Relaxed structures from a DFT study of the reaction N-SiH(NMe2)2* + N → N-Si(NMe2)2* + NH (hydrogen abstraction by a radical; following N-H* + SiH(NMe2)3 → N-SiH(NMe2)2* + HNMe2; the grafted Si is bonded to one NH of the surface) on β-Si3N4(0001) with 6.0 NH2 and 6.0 NH per nm²

They can include metastable forms, forms that only their symmetry keeps from distorting, and reference structures, such as a clean host or a free molecule. Many lattices were held, and may come from another functional. Learned potentials proposed many of the starting structures, and made any amorphous part.

A slab (4 C, 56 H, 71 N and 46 Si atoms, net moment 1 μB), relaxed in r2SCAN+rVV10 with the first 60 atoms held:
177
Lattice="13.1581 0 0 -6.5791 11.3953 0 0 0 25" pbc="T T F"
H 10.907 0.976 6
H 6.859 1.361 6
H 1.971 1.461 6
H 4.328 4.775 6
H 0.28 5.159 6
H 8.55 5.26 6
H -2.251 8.573 6
H 6.859 8.958 6
H 1.971 9.058 6
H 4.546 1.866 6.36
H -0.657 2.727 6.36
H 9.269 3.005 6.359
H -2.033 5.664 6.36
H 5.922 6.525 6.36
H 2.689 6.803 6.359
H 4.546 9.463 6.36
H -0.657 10.323 6.36
H -3.89 10.602 6.359
N 8.772 0 7.197
Si 10.487 0.212 7.197
Si 7.731 1.379 7.197
Si 1.52 2.207 7.197
N -0.203 2.392 7.197
N 4.609 2.426 7.197
N 8.752 2.779 7.197
N 2.193 3.798 7.197
Si 3.908 4.011 7.197
Si 1.152 5.177 7.197
Si 8.099 6.006 7.197
N -1.97 6.225 7.197
N 6.376 6.191 7.197
N 2.173 6.577 7.197
N -4.386 7.597 7.197
Si -2.672 7.809 7.197
Si 7.731 8.975 7.197
Si 1.52 9.804 7.197
N -0.203 9.989 7.197
N 4.609 10.023 7.197
N -4.406 10.375 7.197
N 4.386 0 8.649
N 10.985 1.02 8.649
N 1.97 1.372 8.649
N 6.783 1.406 8.649
Si 5.059 1.591 8.649
Si -1.152 2.42 8.649
Si 9.251 3.586 8.649
N -2.193 3.799 8.649
N 4.406 4.818 8.649
N 0.203 5.205 8.649
N 8.549 5.171 8.649
Si -1.52 5.389 8.649
Si 5.427 6.218 8.649
Si 2.672 7.384 8.649
N 4.386 7.597 8.649
N -2.173 8.617 8.649
N 1.97 8.969 8.649
N 6.782 9.003 8.649
Si 5.059 9.188 8.649
Si -1.152 10.017 8.649
Si -3.908 11.183 8.649
Si 10.492 0.201 10.1
Si 7.739 1.389 10.1
Si 1.506 2.209 10.101
N -0.218 2.394 10.093
N 4.616 2.413 10.094
N 8.76 2.792 10.094
N 2.192 3.8 10.132
Si 3.913 3.998 10.1
Si 1.158 5.191 10.103
Si 8.085 6.006 10.101
N -1.961 6.211 10.094
N 6.36 6.19 10.094
N 2.182 6.592 10.097
N -4.386 7.596 10.131
Si -2.665 7.796 10.1
Si 7.739 8.987 10.101
Si 1.506 9.803 10.104
N -0.219 9.986 10.094
N 4.617 10.01 10.094
N -4.4 10.39 10.094
N 2.193 11.393 10.13
N 6.796 1.418 11.55
N 4.384 -0.001 11.644
N 10.99 1.006 11.55
N 1.951 1.377 11.556
Si 5.078 1.584 11.553
Si -1.163 2.411 11.554
Si 9.244 3.6 11.557
N -2.194 3.8 11.647
N 4.41 4.802 11.553
N 0.216 5.225 11.559
N 8.53 5.174 11.555
Si -1.506 5.386 11.556
Si 5.417 6.205 11.555
Si 2.668 7.401 11.559
N -2.171 8.599 11.554
N 1.949 8.971 11.564
N 6.795 9.014 11.554
Si 5.076 9.185 11.553
Si -1.166 10.005 11.552
Si -3.914 11.199 11.556
N 4.387 7.597 11.653
N -0.155 2.43 12.933
N 4.567 2.45 12.932
N 8.744 2.728 12.939
N 6.42 6.214 12.938
N -2.022 6.251 12.937
N 2.184 6.526 12.949
N -0.163 10.018 12.934
N 4.567 10.06 12.929
N -4.409 10.323 12.938
Si 10.477 0.238 13.016
Si 7.717 1.365 13.02
Si 1.538 2.212 13.018
Si 3.901 4.017 13.012
Si 1.146 5.163 13.021
Si 8.115 6.004 13.018
Si -2.689 7.823 13.014
Si 7.721 8.96 13.017
Si 1.53 9.816 13.024
N 8.773 0.003 13.167
N 2.196 3.802 13.181
N 8.766 7.595 13.182
H 4.171 1.817 13.628
H 9.497 2.676 13.628
H -0.495 3.107 13.617
H -2.447 5.615 13.615
H 2.967 6.427 13.598
H 6.083 6.896 13.619
H 4.22 9.428 13.646
H -3.649 10.272 13.619
H -0.499 10.71 13.608
N 10.917 1.147 14.417
N 6.728 1.26 14.42
N 2.098 1.379 14.425
N 4.349 4.918 14.417
N 0.143 5.099 14.427
N 8.683 5.174 14.422
N -2.245 8.736 14.411
N 6.717 8.89 14.428
H 1.784 0.425 14.548
H 11.903 1.353 14.518
H 5.334 5.108 14.546
H -0.531 5.844 14.543
H 1.812 8.002 14.475
H -1.265 8.967 14.504
N 1.979 9.007 14.486
H 8.383 4.219 14.566
H 6.088 9.666 14.593
H 6.087 2.002 14.655
H 7.161 0.812 15.22
H 10.547 0.716 15.261
H 2.01 1.909 15.282
H 3.92 4.587 15.272
H 0.644 4.919 15.288
H 8.66 5.71 15.278
H -2.638 8.404 15.282
H 7.219 8.647 15.272
H 3.961 7.403 15.514
Si 2.451 9.737 15.967
H -0.245 9.22 16.338
C 3.876 7.442 16.601
H -0.9 10.847 16.602
N 1.208 10.676 16.723
H 3.574 6.444 16.95
C -0.124 10.135 16.921
H 4.878 7.647 17.01
N 2.907 8.436 17.018
H 9.093 0.777 17.386
H 7.382 1.245 17.385
C 8.078 0.415 17.574
H -0.307 9.886 17.979
C 2.843 8.571 18.458
H 7.999 0.165 18.645
H 2.093 9.312 18.74
H 2.561 7.611 18.914
H 3.809 8.871 18.896

A slab (4 C, 56 H, 71 N and 46 Si atoms, net moment 1 μB), relaxed in r2SCAN+rVV10 with the first 60 atoms held:
177
Lattice="13.1581 0 0 -6.5791 11.3953 0 0 0 25" pbc="T T F"
H 10.907 0.976 6
H 6.859 1.361 6
H 1.971 1.461 6
H 4.328 4.775 6
H 0.28 5.159 6
H 8.55 5.26 6
H -2.251 8.573 6
H 6.859 8.958 6
H 1.971 9.058 6
H 4.546 1.866 6.36
H -0.657 2.727 6.36
H 9.269 3.005 6.359
H -2.033 5.664 6.36
H 5.922 6.525 6.36
H 2.689 6.803 6.359
H 4.546 9.463 6.36
H -0.657 10.323 6.36
H -3.89 10.602 6.359
N 8.772 0 7.197
Si 10.487 0.212 7.197
Si 7.731 1.379 7.197
Si 1.52 2.207 7.197
N -0.203 2.392 7.197
N 4.609 2.426 7.197
N 8.752 2.779 7.197
N 2.193 3.798 7.197
Si 3.908 4.011 7.197
Si 1.152 5.177 7.197
Si 8.099 6.006 7.197
N -1.97 6.225 7.197
N 6.376 6.191 7.197
N 2.173 6.577 7.197
N -4.386 7.597 7.197
Si -2.672 7.809 7.197
Si 7.731 8.975 7.197
Si 1.52 9.804 7.197
N -0.203 9.989 7.197
N 4.609 10.023 7.197
N -4.406 10.375 7.197
N 4.386 0 8.649
N 10.985 1.02 8.649
N 1.97 1.372 8.649
N 6.783 1.406 8.649
Si 5.059 1.591 8.649
Si -1.152 2.42 8.649
Si 9.251 3.586 8.649
N -2.193 3.799 8.649
N 4.406 4.818 8.649
N 0.203 5.205 8.649
N 8.549 5.171 8.649
Si -1.52 5.389 8.649
Si 5.427 6.218 8.649
Si 2.672 7.384 8.649
N 4.386 7.597 8.649
N -2.173 8.617 8.649
N 1.97 8.969 8.649
N 6.782 9.003 8.649
Si 5.059 9.188 8.649
Si -1.152 10.017 8.649
Si -3.908 11.183 8.649
Si 10.492 0.201 10.1
Si 7.739 1.389 10.101
Si 1.506 2.209 10.101
N -0.218 2.393 10.093
N 4.617 2.413 10.094
N 8.76 2.791 10.094
N 2.192 3.8 10.132
Si 3.913 3.998 10.1
Si 1.158 5.191 10.102
Si 8.085 6.006 10.102
N -1.962 6.211 10.094
N 6.36 6.19 10.094
N 2.182 6.592 10.097
N -4.386 7.596 10.131
Si -2.665 7.796 10.1
Si 7.739 8.987 10.1
Si 1.506 9.803 10.105
N -0.219 9.986 10.094
N 4.616 10.01 10.093
N -4.4 10.39 10.094
N 2.193 11.393 10.13
N 4.385 -0.001 11.646
N 10.99 1.006 11.551
N 1.952 1.377 11.555
N 6.796 1.417 11.551
Si 5.079 1.585 11.555
Si -1.163 2.411 11.554
Si 9.243 3.6 11.557
N 10.963 3.799 11.647
N 4.409 4.802 11.554
N 0.215 5.224 11.557
N 8.53 5.174 11.555
Si -1.506 5.386 11.556
Si 5.416 6.205 11.555
Si 2.667 7.4 11.56
N -2.171 8.6 11.553
N 1.95 8.971 11.564
N 6.794 9.014 11.553
Si 5.076 9.185 11.552
Si -1.165 10.004 11.554
Si -3.912 11.2 11.556
N 4.387 7.598 11.654
N -0.155 2.427 12.933
N 4.568 2.452 12.934
N 8.743 2.728 12.939
N 6.419 6.214 12.938
N -2.023 6.251 12.936
N 2.181 6.525 12.95
N -0.161 10.014 12.937
N 4.567 10.06 12.929
N -4.409 10.323 12.937
Si 10.477 0.239 13.017
Si 7.717 1.364 13.022
Si 1.538 2.211 13.017
Si 3.9 4.019 13.013
Si 1.143 5.162 13.02
Si 8.114 6.003 13.018
Si -2.69 7.823 13.013
Si 7.721 8.961 13.015
Si 1.532 9.812 13.025
N 8.773 0.001 13.17
N 2.195 3.801 13.181
N 8.765 7.595 13.181
H 4.172 1.819 13.629
H 9.495 2.679 13.629
H -0.496 3.104 13.617
H -2.445 5.616 13.616
H 2.963 6.426 13.601
H 6.084 6.899 13.617
H 4.206 9.426 13.637
H -3.65 10.273 13.618
H -0.497 10.707 13.609
N 10.915 1.149 14.418
N 6.729 1.258 14.421
N 2.098 1.38 14.425
N 4.342 4.924 14.419
N 0.137 5.091 14.422
N 8.68 5.174 14.423
N -2.25 8.737 14.409
N 6.715 8.894 14.423
H 11.901 1.351 14.529
H -0.531 5.84 14.548
H 1.841 7.998 14.481
H -1.27 8.969 14.507
N 1.998 9.004 14.484
H 1.78 0.428 14.554
H 8.38 4.219 14.565
H 5.326 5.118 14.552
H 6.08 9.666 14.577
H 6.086 1.997 14.659
H 7.154 0.799 15.219
H 10.533 0.729 15.262
H 2.018 1.915 15.28
H 3.907 4.601 15.273
H 0.631 4.888 15.282
H 8.645 5.71 15.28
H -2.647 8.41 15.281
H 7.215 8.661 15.272
H 4.166 7.558 15.519
Si 2.456 9.753 15.96
H -0.215 9.108 16.339
C 4.067 7.591 16.606
H -0.939 10.714 16.557
N 1.172 10.629 16.72
C -0.142 10.04 16.905
H 3.876 6.567 16.956
H 5.036 7.909 17.024
N 2.989 8.475 17.006
H 8.968 0.817 17.352
H 7.23 1.166 17.39
C 7.986 0.386 17.566
H -0.336 9.806 17.965
C 2.856 8.573 18.444
H 7.947 0.136 18.639
H 2.034 9.241 18.705
H 2.639 7.584 18.871
H 3.774 8.945 18.928

A slab (4 C, 56 H, 71 N and 46 Si atoms, net moment 1 μB), relaxed in r2SCAN+rVV10 with the first 60 atoms held:
177
Lattice="13.1581 0 0 -6.5791 11.3953 0 0 0 25" pbc="T T F"
H 10.907 0.976 6
H 6.859 1.361 6
H 1.971 1.461 6
H 4.328 4.775 6
H 0.28 5.159 6
H 8.55 5.26 6
H -2.251 8.573 6
H 6.859 8.958 6
H 1.971 9.058 6
H 4.546 1.866 6.36
H -0.657 2.727 6.36
H 9.268 3.005 6.359
H -2.033 5.664 6.36
H 5.922 6.525 6.36
H 2.69 6.803 6.359
H 4.546 9.463 6.36
H -0.657 10.323 6.36
H -3.89 10.602 6.359
N 8.772 0 7.197
Si 10.487 0.212 7.197
Si 7.731 1.378 7.197
Si 1.52 2.207 7.197
N -0.203 2.392 7.197
N 4.609 2.426 7.197
N 8.752 2.779 7.197
N 2.193 3.798 7.197
Si 3.908 4.011 7.197
Si 1.152 5.177 7.197
Si 8.099 6.006 7.197
N -1.97 6.225 7.197
N 6.376 6.19 7.197
N 2.173 6.577 7.197
N -4.386 7.597 7.197
Si -2.672 7.809 7.197
Si 7.731 8.975 7.197
Si 1.52 9.804 7.197
N -0.203 9.989 7.197
N 4.609 10.023 7.197
N -4.406 10.375 7.197
N 4.386 0 8.649
N 10.985 1.02 8.649
N 1.97 1.372 8.649
N 6.782 1.406 8.649
Si 5.059 1.591 8.649
Si -1.152 2.42 8.649
Si 9.251 3.586 8.649
N -2.193 3.798 8.649
N 4.406 4.818 8.649
N 0.203 5.205 8.649
N 8.549 5.171 8.649
Si -1.52 5.39 8.649
Si 5.427 6.218 8.649
Si 2.672 7.384 8.649
N 4.386 7.597 8.649
N -2.173 8.617 8.649
N 1.97 8.969 8.649
N 6.782 9.003 8.649
Si 5.059 9.188 8.649
Si -1.152 10.017 8.649
Si -3.908 11.183 8.649
Si 10.493 0.2 10.102
Si 7.739 1.389 10.101
Si 1.505 2.208 10.102
N -0.22 2.392 10.096
N 4.616 2.414 10.094
N 8.761 2.791 10.094
N 2.193 3.799 10.132
Si 3.914 3.999 10.101
Si 1.159 5.189 10.102
Si 8.086 6.007 10.101
N -1.961 6.212 10.095
N 6.361 6.189 10.094
N 2.183 6.589 10.095
N -4.386 7.598 10.13
Si -2.665 7.797 10.101
Si 7.738 8.988 10.1
Si 1.505 9.803 10.103
N -0.219 9.989 10.094
N 4.617 10.009 10.095
N -4.401 10.391 10.094
N 2.193 11.393 10.129
N 4.383 0.003 11.64
N 10.991 1.001 11.557
N 1.949 1.378 11.557
N 6.794 1.422 11.552
Si 5.076 1.587 11.554
Si -1.163 2.407 11.559
Si 9.247 3.601 11.555
N -2.192 3.799 11.649
N 4.412 4.8 11.556
N 0.218 5.222 11.558
N 8.535 5.176 11.554
Si -1.504 5.386 11.557
Si 5.42 6.204 11.556
Si 2.671 7.399 11.554
N -2.17 8.602 11.553
N 1.947 8.967 11.56
N 6.796 9.018 11.555
Si 5.077 9.184 11.556
Si -1.168 10.009 11.552
Si -3.913 11.201 11.554
N 4.389 7.596 11.651
N -0.159 2.416 12.942
N 4.57 2.45 12.94
N 8.75 2.727 12.936
N 6.427 6.219 12.937
N -2.01 6.255 12.938
N 2.196 6.513 12.943
N -0.168 10.023 12.931
N 4.558 10.049 12.937
N -4.401 10.324 12.936
Si 10.469 0.228 13.02
Si 7.719 1.365 13.016
Si 1.536 2.206 13.022
Si 3.9 4.018 13.016
Si 1.146 5.157 13.019
Si 8.123 6.008 13.018
Si -2.675 7.827 13.019
Si 7.731 8.961 13.013
Si 1.523 9.813 13.019
N 8.766 0 13.162
N 2.195 3.796 13.183
N -4.381 7.598 13.179
H 4.164 1.816 13.628
H 9.505 2.678 13.622
H -0.504 3.088 13.63
H -2.426 5.624 13.625
H 2.988 6.397 13.581
H 6.093 6.906 13.615
H 4.151 9.419 13.626
H -3.639 10.276 13.613
H -0.52 10.674 13.633
H 1.873 7.938 14.288
N 10.891 1.117 14.437
N 6.74 1.287 14.435
N 2.102 1.374 14.426
N 4.336 4.935 14.418
N 0.147 5.099 14.427
N 8.684 5.177 14.424
N -2.251 8.728 14.43
N 2 8.946 14.433
N 6.727 8.893 14.419
H 5.318 5.142 14.547
H 1.793 0.42 14.555
H 11.869 1.316 14.601
H 6.098 2.045 14.618
H 8.377 4.223 14.559
H -0.514 5.853 14.562
H -1.275 8.904 14.638
H 6.07 9.65 14.555
H 10.424 0.792 15.277
H 7.263 1.018 15.261
H 2.032 1.906 15.284
H 3.908 4.614 15.277
H 0.645 4.887 15.282
H 8.633 5.711 15.281
H -2.751 8.435 15.259
H 7.219 8.674 15.275
H 4.203 8.073 15.443
Si 1.776 9.492 16.048
C 4.196 8.145 16.53
H 0.56 7.118 16.823
H -1.15 7.584 16.809
H 5.016 8.813 16.84
N 0.226 9.188 16.761
H 4.417 7.147 16.934
H -1.691 10.073 16.852
H -0.332 11.201 16.908
N 2.911 8.608 17.009
C -0.155 7.857 17.193
C -0.672 10.217 17.239
H -0.191 7.775 18.292
H -0.732 10.226 18.34
C 2.848 8.666 18.456
H 1.886 9.069 18.779
H 2.965 7.663 18.889
H 3.644 9.301 18.874
